Calculated properties

LAK on r2SCAN geometries gives SnO2 (tetragonal, P42/mnm) with 4.17% Ti occupancy of the Sn site (1.1×10²¹ cm⁻³) (periodic dopants in charge state q = 0, undoped lattice parameters from r2SCAN, w/o SOC) (remark: not checked against measurements) a shift of the valence band edge on doping (aligned at the host's cores) of 0.038 eV, a spectral weight kept by the valence band edge of 99 %, a share of the valence band edge on Ti of 0.0 %, a shift of the conduction band edge on doping (aligned at the host's cores) of 0.135 eV, a spectral weight kept by the conduction band edge of 95 % and a share of the conduction band edge on Ti of 0.8 %.
HSE06 on r2SCAN geometries predicts that an O atom (neighbours Zn at 2.01 Å (which has 3 O), In at 2.07 Å (5 O), In at 2.08 Å (5 O); 3.13 Å from the defect) at an O vacancy holding one H (charge -1; as H on metal; the missing O was bonded to 1 Ga and 3 Zn; nearest metals Ga at 1.7 Å, Zn at 2.0 Å, Zn at 2.7 Å, Zn at 3.1 Å and Zn at 3.2 Å) in amorphous In-Ga-Zn oxide (In:Ga:Zn = 1:3:6) (remark: such values missed their lab check; a learned potential made the glass; it may ionize in a larger cell; metals trap two of the electrons, and in HSE06 such forms are almost never as stable as charge +1) has a quadrupole coupling C_Q of ¹⁷O of 5.68 MHz and a field-gradient asymmetry η of 0.58.
RPBE//rev-vdW-DF2 gives loss of one F atom from adsorbed SiCl2F2 to the surface, forming SiCl2F* and F*, on Si-terminated NbSi2(10-12) (remark: not checked against measurements) a reaction energy (each species adsorbed separately) of 0.04 eV.
PBE0-D3(BJ) gives the gas-phase reaction SeH(NHtBu) → Se + tBuNH2 (remark: not checked against measurements; the products need a change of spin) an activation enthalpy at 298 K (one step) of 137.0 kJ/mol and an activation entropy at 298 K and 1 bar (one step) of -1 J/(mol K).